Simulation summary

formula; space group; case; functional; result
trigonal K3NaCr2O8; -; bromine atom occupying an oxygen lattice site (2-fold site), 12.5% Br; HSEsol; "calculated highest occupied to lowest unoccupied eigenvalue gap 2.159 eV; net spin magnetisation per cell 1 μ_B; maximum site-projected spin moment 0.902 μ_B"
Ga2 In2 Se3 Te1; P3m1; -; PBE+rVV10L; calculated highest occupied to lowest unoccupied eigenvalue gap 0.029 eV
Si7 Sn1; P-43m; neutral silicon monovacancy (next to 4 Si), 32-atom cell; PBEsol; calculated highest occupied to lowest unoccupied eigenvalue gap 0.000 eV
PbGeO3; R3c; -; TPSS; calculated highest occupied to lowest unoccupied eigenvalue gap 0.000 eV
NbP (niobium phosphide); I41md; titanium atom occupying a niobium lattice site, 1 in 18; PBEsol; calculated highest occupied to lowest unoccupied eigenvalue gap 0.000 eV
2H-MoS2; P63/mmc; neutral Mo interstitial, 24-atom cell; HSE06; calculated highest occupied to lowest unoccupied eigenvalue gap 0.000 eV
Ge3 Si2 Sn1; Cm; antimony atom occupying a germanium lattice site (next to 2 Si and 2 Sn), under +2.4% of biaxial strain in the (001) plane, 1 in 15; PBE; calculated highest occupied to lowest unoccupied eigenvalue gap 0.000 eV
Hf1 S4 Si4 Zr3; I4mm; selenium atom occupying a sulfur lattice site (next to 5 Zr), 1 in 8; HSEsol; calculated highest occupied to lowest unoccupied eigenvalue gap 0.000 eV